First-principles data

C18H20CdN6O8 (P-1) by HSE => theoretical Eg^dir 4.07 eV, theoretical electronic band gap Eg with SOC included 4.03 eV
NdIBr2 (C2/m) by HSE (remark: 4f levels left out) => theoretical Eg^dir 4.21 eV, theoretical electronic band gap Eg with SOC included 3.76 eV, theoretical smallest same-k valence-to-conduction gap with SOC 4.08 eV
Sn2GeSe3 (P3m1) by HSE => theoretical Eg^dir 0.34 eV, theoretical electronic band gap Eg with SOC included 0.24 eV, theoretical smallest same-k valence-to-conduction gap with SOC 0.24 eV
USnCl6 (P-31c) by r²SCAN+U => theoretical Eg^dir 1.51 eV, theoretical electronic band gap Eg with SOC included 1.12 eV
Y4RuCl4 (C2/c) by HSE => theoretical Eg^dir 1.11 eV, theoretical electronic band gap Eg with SOC included 1.06 eV
YIrO4 (P2_1/c) by r²SCAN => theoretical Eg^dir 0.23 eV
Tl3NiMn2F9 (P-3m1) by r²SCAN+U => theoretical Eg^dir 3.52 eV, theoretical electronic band gap Eg with SOC included 3.39 eV
Cr3SBr7 (P3m1) by HSE => theoretical Eg^dir 2.72 eV